Simulation summary

We ran DFT-LDA on cubic Fe5Al3 [Im-3m] (-1% isotropic strain within the (001) plane) and found that its density of states within about 0.2 eV of the Fermi level is 0.920 states/eV per atom, its spin polarisation near the Fermi level is -38.86 %, its largest spin moment on one atom is 2.045 μB, its magnetocrystalline anisotropy (positive for an easy axis) is -0.008 meV/atom, its magnetocrystalline anisotropy per volume (positive for an easy axis) is -0.121 MJ/m³ and its orbital moment of the most magnetic element is 0.029 μB.
We ran DFT (PBEsol) on tetragonal In4Bi2SeS [I-4m2] and found that its computed band gap is 0.0 eV.
When hexagonal Pd2Al [P63/mmc] is calculated with EAM (force field), the elastic constant C44 is 1.56 GPa, the Poisson's ratio (Hill average) is 0.441, the longitudinal speed of sound in a polycrystal is 3.935 km/s, the transverse speed of sound in a polycrystal is 1.275 km/s and the elastic Debye temperature is 172.6 K.
When Pb3Ti2O5F4 [I4/mmm] (at 16 GPa) is calculated with DFT (PBEsol), the hole mass (harmonic mean over directions) is 0.754 m_e.
We ran MACE-MPA-0 (machine-learned potential) on hexagonal Y3IrAl3SnGe [P-6] (-0.75% [11-20] uniaxial strain) and found that its energy relative to the unstrained cell is 0.339 meV/atom and its uniaxial stress, positive in tension is -0.696 GPa.
When Mg3NbN3 [Cmcm] is calculated with PET-OMat-S (machine-learned potential), the formation energy is -0.8 eV/atom.
When hexagonal Mn6BGe2 [P-62m] (+0.5% [11-20] uniaxial strain) is calculated with DFT (r2SCAN), the volume is 13 Å³/atom.
We ran LAK on tetragonal ScNbRuIn [P4mm] (+1.6% [100] uniaxial strain) and found that its computed band gap is 0.0 eV.